First-principles data

polar orthorhombic HfO2 in Pca21, #29, vacancy-H pair (Vac_O–H_i) by HSE06 (remark: shallow levels aren't counted) -> highest stable charge 3 e, lowest stable charge -3 e